First-principles data

With LDA, we obtain for Mn_{Pt} in titanium platinum silicide TiPtSi [No. 62] (1 out of 8) (remark: doubtful: the moment doesn't fit the electron count, so bands are partly filled on this k-mesh) a total spin moment per cell of 2.166 μB and a maximum local spin moment of 1.762 μB. Calculations on a (1 0 0) slab of tantalum nickel phosphide TaNiP [No. 62] (film thickness 12.1 Å) with HSE06 (remark: doubtful: it includes the strain energy of another functional's geometry) yield a surface energy σ of 2.72 J m⁻². With rev-vdW-DF2, we obtain for the hafnium zirconium titanium nitride HfZr2Ti3N6 [No. 10] a near-Fermi-level density of states (DOS, window half-width ≈ 0.4 eV) of 0.431 states/eV per atom. With r2SCAN, we obtain for Bi substituting for Sn in In2SnTeO8 [Cmmm] (1 in 4) an energy of substitution of 2.86 eV. With AM05, we obtain for the (100) surface of Mg2Au2Ag3 [C2/m] (8.8 Å film) a near-Fermi-level density of states (DOS, window half-width ≈ 0.2 eV) of 0.290 states/eV per atom. Calculations on a (11-20) slab of titanium iridium germanide TiIrGe [No. 187] (film thickness 6.4 Å) with r2SCAN yield an E_vac − EF of 4.48 eV. With PBEsol+D3(BJ), we obtain for V_{Mg}[0] in ordered Mg0.5Cd0.25Hg0.25Te [No. 38] (supercell size: 32 atoms, reference: pure elements) (remark: doubtful: it includes the strain energy of another functional's geometry) a formation enthalpy of 3.82 eV. With r2SCAN, we obtain for intermetallic Cr2MoCo5 [No. 65] a formation energy from the elements of 0.33 eV per atom.